Simulation summary

transition-state theory on optB88-vdW//r2SCAN+rVV10 gives (cyclopentadienyl)tris(dimethylamido)hafnium adsorbed on chlorinated (-111) face of monoclinic-phase HfO₂ with 2.3 singly coordinated and 6.9 bridging Cl ligands per nm² (1.31 nm² cell, gas at 10 Pa) (remark: not checked against measurements; includes the strain of a crowded layer) a log10(equilibrium coverage) of the molecularly adsorbed species at 250 °C, as a fraction of sites and with reactions neglected of -6.9.

transition-state theory on rev-vdW-DF2//r2SCAN+rVV10 gives H2 adsorbed on TiN(111), with a full layer of O in the places of the next N, and H on one O in three, carrying the product of O-H* + WCl5 → O-WCl4* + HCl (0.93 nm² cell, gas at 10 Pa) (remark: not checked against measurements; the precursor's own reaction is doubtful) a log10(equilibrium coverage) of the molecularly adsorbed species at 250 °C, as a fraction of sites and with reactions neglected of -11.6.

transition-state theory on r2SCAN+rVV10 gives bis(1-dimethylamino-2-propoxo)nickel adsorbed on SiOCH, modeled as methylated amorphous SiO₂ with 2.8 Si-CH₃ and 1.4 OH per nm² (1.45 nm² cell, gas at 10 Pa) (remark: not checked against measurements; one patch of a glass that a learned potential made; the slab may have a lower form) a log10(equilibrium coverage) of the molecularly adsorbed species at 250 °C, as a fraction of sites and with reactions neglected of -2.9.

transition-state theory on r2SCAN+rVV10 predicts that dimethylbis(methylcyclopentadienyl)hafnium adsorbed on a full inhibitor layer of aniline (bound by aniline → C6H6N* + ½ H2; 5.4 per nm²) on bare copper(111) (1.48 nm² cell, gas at 10 Pa) (remark: not checked against measurements; with estimated vibrations) has a log10(equilibrium coverage) of the molecularly adsorbed species at 250 °C, as a fraction of sites and with reactions neglected of -10.4.

transition-state theory on r2SCAN+rVV10 predicts that bis(ethylcyclopentadienyl)ruthenium adsorbed on a full inhibitor layer of 1,3-diisopropylimidazol-2-ylidene (bound by IiPr → C9H15N2* + ½ H2; 1.9 per nm²), less one molecule per cell, on bare ruthenium(0001) (1.57 nm² cell, gas at 10 Pa) (remark: not checked against measurements; with estimated vibrations) has a log10(equilibrium coverage) of the molecularly adsorbed species at 250 °C, as a fraction of sites and with reactions neglected of -4.1.

transition-state theory on r2SCAN+rVV10 gives tetrakis(dimethylamido)hafnium adsorbed on a full inhibitor layer of tris(dimethylamino)(methyl)silane (bound by SiMe(NMe2)3 → SiC5H15N2* + C2H6N*; 1.3 per nm²) on bare W(110) (1.48 nm² cell, gas at 10 Pa) (remark: not checked against measurements; the inhibitors move aside, over an unknown barrier; with estimated vibrations) a log10(equilibrium coverage) of the molecularly adsorbed species at 250 °C, as a fraction of sites and with reactions neglected of -7.1.